Computed values

clean Cu(100) surface, surface Cu atom (bonded to 8 Cu, and to C and Al of the adsorbate; 0.2 Å above the adsorbate-free surface's top heavy atom) beside the adsorbed product of the step AlMe3 → AlMe2* + Me*, surface concentration Γ = 0.99 nm⁻² by r2SCAN+rVV10 (remark: the product may have lower forms) → shortest Cu-Cu bond distance 2.55 Å, longest Cu–Cu bond length 2.59 Å, Cu–C(ads) bond length 2.38 Å, Cu–Al(ads) bond length 2.51 Å